Simulation summary

* amorphous In-Ga oxide (In:Ga = 2:1), In atom (neighbours O at 1.99, 2.06, 2.09, 2.22 and 2.52 Å; nearest metal Ga at 2.99 Å; 2.46 Å from the defect) at an O vacancy (charge +2; the missing O was bonded to 4 In; nearest metals In at 2.3 Å, In at 2.4 Å, In at 2.5 Å, In at 2.8 Å and In at 3.0 Å): r2SCAN ΔSCF (remark: not checked against measurements; a learned potential made the glass; without the cell's charged background, about 0.2 eV higher per unit of positive charge) core-level In 3d binding-energy shift (relative to its element's mean in the defect-free film) 0.53 eV
* a-InGaZnO (In:Ga:Zn = 3:2:1), In atom (with a share of the trapped electrons; neighbours O at 2.15, 2.23, 2.23 and 2.33 Å; nearest metal Zn at 2.97 Å; 1.74 Å from the defect) at an O vacancy (charge 0; the missing O was bonded to 1 In, 1 Ga and 2 Zn; nearest metals In at 1.7 Å, Zn at 1.9 Å, Zn at 2.2 Å, Ga at 2.6 Å and In at 3.6 Å): HSE06 ΔSCF on r2SCAN geometries (remark: not checked against measurements; a learned potential made the glass; includes a lasting rearrangement of the glass) core-level In 3d binding-energy shift (relative to its element's mean in the defect-free film) -0.42 eV
* amorphous In-Ga-Zn oxide (In:Ga:Zn = 10:1:1), In atom (neighbours O at 2.12, 2.13, 2.19, 2.28 and 2.35 Å; H at 1.90 Å; nearest metal In at 3.30 Å; 1.9 Å from the defect) at an O vacancy with one H 2.1 Å away (charge -1; as H on metal; the missing O was bonded to 3 In and 1 Zn; the metals nearest to the vacant site are In at 1.6 Å, In at 1.8 Å, Zn at 2.4 Å, In at 2.8 Å and In at 3.5 Å): LAK ΔSCF on r2SCAN geometries (remark: not checked against measurements; a learned potential made the glass; it may ionize in a larger cell; metals trap two of the electrons, and in HSE06 such forms are almost never as stable as charge +1; without the cell's charged background, about 0.2 eV higher per unit of positive charge) core-level In 3d binding-energy shift (relative to its element's mean in the defect-free film) -0.40 eV
* amorphous In-Ga oxide (In:Ga = 3:1), In atom (neighbours O at 1.99, 2.01, 2.08 and 2.13 Å; nearest metal Ga at 3.14 Å; 2.59 Å from the defect) at interstitial H (charge +1; as a hydroxyl; nearest metals Ga at 2.5 Å, In at 2.6 Å, In at 2.9 Å, In at 3.0 Å and In at 3.1 Å): HSE06 ΔSCF on r2SCAN geometries (remark: not checked against measurements; a learned potential made the glass; without the cell's charged background, about 0.2 eV higher per unit of positive charge) core-level In 3d binding-energy shift (relative to its element's mean in the defect-free film) 0.79 eV
* a-InGaZnO (In:Ga:Zn = 2:1:3), In atom (neighbours O at 2.07, 2.14, 2.17 and 2.23 Å; H at 1.97 Å; nearest metal Zn at 3.22 Å; 1.97 Å from the defect) at an O vacancy holding one H (charge +1; as H on metal; the missing O was bonded to 2 In and 1 Ga; nearest metals In at 2.1 Å, In at 2.3 Å, Ga at 2.7 Å, Zn at 3.0 Å and Ga at 3.2 Å): HSE06 ΔSCF on r2SCAN geometries (remark: not checked against measurements; a learned potential made the glass; includes a lasting rearrangement of the glass; without the cell's charged background, about 0.2 eV higher per unit of positive charge) core-level In 3d binding-energy shift (relative to its element's mean in the defect-free film) 0.58 eV